{"formula": "PtGeS4", "sg": "C2/m, #12", "case": "temperature: 600 K", "xc": "r²SCAN+rVV10", "cubic forces at classical thermal displacements percent of harmonic": 19, "four phonon percent of heat carrying phonons scattering": 6, "tunnelling percent of conductivity": 1}